First-principles data

## RhAl [Pm-3m], Os on Rh's site
r2SCAN results
Bader charge on Os: -3.04 e
local magnetic moment on Os: 0 μB
relaxation volume: 0.2 Å^3
nearest Os–Al separation: 2.57 Å
nearest Os–Rh separation: 3.00 Å

## trigonal niobium subnitride (Nb2N) [P-31m], Os in an interstitial position (Os_i)
r2SCAN results
Bader charge on Os: -1.79 e
local magnetic moment on Os: 0 μB
relaxation volume: 19.8 Å^3
nearest Os–Nb separation: 2.29 Å